Simulation summary

We ran r2SCAN on La2LuScO6 (P-6m2) and found that its theoretical density is 5.101 g/cc, its mean NN distance is 2.250 Å, its a is 6.041 Å, its lattice parameter c is 6.115 Å and its average distance from the Lu site to its 6 nearest neighbors is 2.239 Å.

We ran BLYP on Ta2WGe2Si4 (#21) (remark: doubtful: it includes the strain energy of another functional's geometry) and found that its ΔE_f is 0.1 eV atom⁻¹.